First-principles data

formula & symmetry & case & functional & result \\
\hline
CdNi$_2$Br$_6$ & - & nanosheet, uniaxial strain of +2% in the sheet plane, transverse to the shortest primitive vector & HSE06 & magnetic moment 0.44 μB/atom \\
Bi$_2$FeAlO$_6$ & R3 & - & SCAN & electron effective mass 3.35 m_e \\